At the r2SCAN+rVV10 level, ScSe4Te [C2/m, No. 12] shows a layer exfoliation energy of 19.7 meV/Å^2 and an exfoliation energy without dispersion correction of 5.81 meV/Å^2. At the r2SCAN level, Ga2Ni6Pr3 [Im-3m, No. 229] shows a bulk modulus K of 94 GPa.